{"compound": "rhombohedral PdRh8Y3", "space_group": "R3m, #160", "method": "r2SCAN", "magnetisation [T]": 0.037, "spin polarisation at Fermi level [%]": -23}
{"compound": "FeCo6", "space_group": "R-3m", "method": "r2SCAN", "magnetisation [T]": 2.16, "spin polarisation at Fermi level [%]": -73}
{"compound": "tetragonal Fe8O23Sr8", "method": "r²SCAN+U", "magnetisation [T]": 0.66, "spin polarisation at Fermi level [%]": 100}
{"compound": "monoclinic MnNa2S6Sc2", "space_group": "C2/m, #12", "method": "r2SCAN", "magnetisation [T]": 0.15}